DFT results

AM05 predicts that TaCo4Al5 in P4/mmm (remark: doubtful: it includes the strain energy of another functional's geometry) has an E_f of -0.55 eV atom⁻¹. r2SCAN meta-GGA gives the Pt-Cu-Al compound Pt2CuAl4 in R-3m an E_f of -0.85 eV atom⁻¹. HSE06 hybrid DFT gives PbCd2S3 in C2/c (remark: doubtful: it includes the strain energy of another functional's geometry) an E_f of -0.57 eV atom⁻¹. PET-OMat-S (machine-learned potential) predicts that Cu2HgSnSeTe3 in Ama2 has an E_f of -0.18 eV atom⁻¹. DFT (PBEsol) gives LaZrSbO6 in P312 an E_f of -2.78 eV atom⁻¹. r2SCAN meta-GGA predicts that Ti5SnSi2 in I4/mcm has an E_f of -0.64 eV atom⁻¹. TM gives MgV2Se4 in C2/m (remark: doubtful: it includes the strain energy of another functional's geometry) an E_f of -0.90 eV atom⁻¹. r2SCAN meta-GGA gives NpSbSe in P4/nmm an E_f of -1.38 eV atom⁻¹. r2SCAN meta-GGA predicts that Mn2Ni3AlS8 in R-3m has an E_f of -0.76 eV atom⁻¹. TM predicts that the Y-Au-Al compound YAu2Al in Fm-3m has an E_f of -0.64 eV atom⁻¹. r2SCAN meta-GGA predicts that the Mn-W-In compound Mn4WIn3 in P4/mmm (remark: doubtful: it includes the strain energy of another functional's geometry) has an E_f of 0.16 eV atom⁻¹. HSE06 hybrid DFT predicts that the Ru-Cu-Al compound RuCuAl2 in P4/mmm has an E_f of -0.65 eV atom⁻¹. DFT (PBEsol) predicts that SnGe3Si6 in Imm2 has an E_f of 0.05 eV atom⁻¹. MS-PBEl gives the Sc-Ir-Co compound Sc6IrCo5 in Cmmm (remark: doubtful: it includes the strain energy of another functional's geometry) an E_f of -0.46 eV atom⁻¹. r2SCAN meta-GGA gives NaLiCrO4 (sodium lithium chromium oxide) in I-4 an E_f of -2.03 eV atom⁻¹. r²SCAN+SOC predicts that V2CS in P63/mmc (remark: doubtful: it includes the strain energy of another functional's geometry) has an E_f of -0.88 eV atom⁻¹. BEEF-vdW predicts that LaInHgS3 in Cmcm has an E_f of -1.05 eV atom⁻¹. PBEsol+D3(BJ) gives C24H15F6O8PSe8 in P-1 (remark: doubtful: it includes the strain energy of another functional's geometry) an E_f of -0.38 eV atom⁻¹. DFT-LDA predicts that La3CuPbS7 in P63 (remark: doubtful: it includes the strain energy of another functional's geometry) has an E_f of -1.59 eV atom⁻¹. DFT (PBEsol) gives Cd5MgS3Se3 in P3m1 an E_f of -0.70 eV atom⁻¹. RPA@r²SCAN predicts that V4Ni3 in P6/mmm has an E_f of -0.16 eV atom⁻¹. r2SCAN meta-GGA predicts that Ga7P2As2Sb3 in R3m has an E_f of -0.31 eV atom⁻¹. SevenNet-0 (machine-learned potential) predicts that Bi2OS2 in P21/c has an E_f of -0.63 eV atom⁻¹. DFT (PBEsol) gives Sc2In2P3F3 in C2 an E_f of -1.68 eV atom⁻¹. PET-OMat-S (machine-learned potential) predicts that BaRhIrSi2 (barium rhodium iridium silicide) in I-4m2 has an E_f of -0.83 eV atom⁻¹. DFT (PBEsol) gives Hg2TeS in P4/mmm an E_f of 0.00 eV atom⁻¹. r2SCAN meta-GGA predicts that Cr2NiAg in P4/mmm has an E_f of 0.32 eV atom⁻¹. HSE06 hybrid DFT gives ZrTiSi3 (zirconium titanium silicide) in Cmmm an E_f of -0.38 eV atom⁻¹. DFT (PBEsol) predicts that Nd3GeN in Pm-3m has an E_f of -1.03 eV atom⁻¹. DFT (PBEsol) predicts that ZrCo6Ge6 (zirconium cobalt germanide) in P6/mmm has an E_f of -0.42 eV atom⁻¹. r2SCAN meta-GGA gives CrV2MoN4 (chromium vanadium molybdenum nitride) in P3m1 (P3m1 order with 4% unlike pairs) an E_f of -0.92 eV atom⁻¹. PET-OMat-S (machine-learned potential) gives HgSnSeTe in P4/mmm (remark: doubtful: it includes the strain energy of another functional's geometry) an E_f of -0.19 eV atom⁻¹.